crystal; space group; theory; result
orthorhombic intermetallic CeCoGa; Pnma, No. 62; r²SCAN; "crystallographic density Dx 8.31 g cm⁻³; decomposition energy (negative if stable) 93 meV atom⁻¹; cohesive energy of the solid 4.28 eV atom⁻¹; electronic DOS g(EF) 0.55 per eV per atom"
triclinic thallium hafnium oxide Tl2Hf2O5; P-1, No. 2; r²SCAN; "crystallographic density Dx 9.47 g cm⁻³; decomposition energy (negative if stable) 92 meV atom⁻¹; cohesive energy of the solid 6.14 eV atom⁻¹"